Simulation summary

DFT-PBEsol gives TiNbMoCo (100) in Imm2 (8.0 Å thick film) a density of states within about 0.2 eV of the Fermi level of 1.248 states/eV per atom.